First-principles data

derived from HSE06, and from the study of self-trapping (r²SCAN+rVV10, with the carrier's self-interaction removed), with any spin-orbit correction gives CsBaI3 in Pnma a calculated band gap, with any spin-orbit shift, less the depth of the self-trapped hole's level of 2.73 eV.
DFT-r2SCAN gives Al4FeY in P2_1/m a bulk modulus of 90 GPa.